Calculated properties

HSE06 run on PtSnSe in P213, (001) surface, 12.7 Å film finished: theoretical Eg = 0.9 eV